Simulation summary

formula; space group; method; lattice constant a [Å]; lattice constant c [Å]; density [g/cm³]; mean distance to the nearest neighbour [Å]; shortest distance from Zn to its first shell of neighbours [Å]; longest distance from Zn to its first shell of neighbours [Å]
ZnCo2W; P4/mmm, #123; r²SCAN; 2.702; 6.640; 12.57; 2.510; 2.489; 2.702